First-principles data

- Zr3InC (#63): r2SCAN modulus of elasticity in shear 84 GPa, Young modulus 207 GPa
- ZnGa4As4S (#160): r2SCAN+rVV10 modulus of elasticity in shear 45 GPa, Young modulus 113 GPa
- Ba2CoMoO6 (Fm-3m): r2SCAN+U modulus of elasticity in shear 68 GPa, Young modulus 176 GPa
- CaCoOTe (#186): r2SCAN+rVV10 modulus of elasticity in shear 27 GPa, Young modulus 71 GPa
- RuHg7As16 (P1): r2SCAN+rVV10 modulus of elasticity in shear 12 GPa, Young modulus 33 GPa
- ZrFe3Ge2 (#194): r2SCAN modulus of elasticity in shear 59 GPa, Young modulus 154 GPa
- ZnMn4S8 (#166): r2SCAN modulus of elasticity in shear 30 GPa, Young modulus 76 GPa
- LiPdSb (#194): PBEsol modulus of elasticity in shear 17 GPa, Young modulus 49 GPa
- UBr3F (#12): r2SCAN+rVV10 modulus of elasticity in shear 11 GPa, Young modulus 26 GPa
- tellurium trioxide (#167): r2SCAN+rVV10 modulus of elasticity in shear 117 GPa, Young modulus 265 GPa
- In2TeSe2 (#9): r2SCAN+rVV10 modulus of elasticity in shear 15 GPa, Young modulus 38 GPa
- Ce2Pd9Sb3 (#63): r2SCAN modulus of elasticity in shear 34 GPa, Young modulus 93 GPa